Calculated properties

Cu3MgCdIn3Si4S16 [P-4]; hybrid DFT (HSE06); calculated band gap with spin-orbit coupling: 2.73 eV
CuSc23Se24S24 [P1]; hybrid DFT (HSE06); calculated band gap with spin-orbit coupling: 0.53 eV
(NO2)7Pd(NO)(PF6)8 [Pm]; HSE06+D3; calculated band gap with spin-orbit coupling: 3.05 eV; density: 2.68 g/cm³; energy above competing phases: 29 meV/atom
ZrC53 [F-43m]; hybrid DFT (HSE06); calculated band gap with spin-orbit coupling: 3.32 eV; density: 3.80 g/cm³; energy above competing phases: 362 meV/atom
Cs5Rb10Cu15SbO4(AsO4)9 [Cm]; hybrid DFT (HSE06); calculated band gap with spin-orbit coupling: 3.24 eV
Mg8InTe6Se3 [P1]; HSEsol; calculated band gap with spin-orbit coupling: 1.27 eV; energy above competing phases: 71 meV/atom
Cd8SnSi3O16 [C222]; hybrid DFT (HSE06); calculated band gap with spin-orbit coupling: 2.72 eV; density: 6.14 g/cm³; energy above competing phases: 60 meV/atom
Cu12SnSi5O18 [P1]; B3LYP; calculated band gap with spin-orbit coupling: 2.47 eV; density: 4.34 g/cm³; energy above competing phases: 145 meV/atom
Au17GaAl18S36 [Amm2]; hybrid DFT (HSE06); calculated band gap with spin-orbit coupling: 1.34 eV; density: 5.98 g/cm³; energy above competing phases: 17 meV/atom
La12Ta3ReO28 [Pm]; r2SCANh; calculated band gap with spin-orbit coupling: 1.46 eV; density: 7.16 g/cm³; energy above competing phases: 5 meV/atom
TlIn3Ga4N8 [P-4]; hybrid DFT (HSE06); calculated band gap with spin-orbit coupling: 1.19 eV
Li8Hf3TiN8 [P-1]; hybrid DFT (HSE06); calculated band gap with spin-orbit coupling: 2.65 eV